Computed values

According to r2SCAN+rVV10, ordered HgTe0.5Se0.5 [P-4m2] has an interband ε2 at 3 eV of 7.7 and an interband ε2 at 5 eV of 8.6.
At the r2SCAN+rVV10 level, Nb2CSe2 [R-3m] shows an interband ε2 at 3 eV of 14 and an interband ε2 at 5 eV of 9.5.
According to r2SCAN, MnIr2Pt [P4/mmm] has an interband ε2 at 0.5 eV of 188, an interband ε2 at 0.75 eV of 103, an interband ε2 at 1 eV of 66, an interband ε2 at 1.25 eV of 48, an interband ε2 at 1.5 eV of 39 and an interband ε2 at 2 eV of 29.
At the r2SCAN level, HfTi2Rh [P4/mmm] shows an interband ε2 at 3 eV of 17 and an interband ε2 at 5 eV of 9.5.